DFT results

According to r²SCAN, interstitial C at the asymmetric 40.5° grain boundary (5 -14 3)/(-5 -13 6) (Σ23) in bcc Mo (site ranked 17 of 82 from the most stable by a learned potential, 0.66 solute atoms per nm²) (remark: not checked against measurements) has a segregation energy from its most stable site in bulk Mo (negative if bound) of -1.49 eV.